Calculated properties

| Formula | Space group | Theory | D(E) averaged from about 0.4 eV below to about 0.4 eV above E_F [states/eV per atom] |
|---|---|---|---|
| Co9V2Ti | P4/mmm | PBEsol | 1.126 |